Computed values

compound  space group  system  method  remark  unpaired electrons (charge +4)  unpaired electrons (charge +3)  unpaired electrons (charge +2)  unpaired electrons (charge +1)
dysprosium sesquioxide (Dy₂O₃)  Ia3̄, cubic  Cr at an interstitial site  r2SCAN with HSE06 band edges  further charges may be stable  2  3  4  1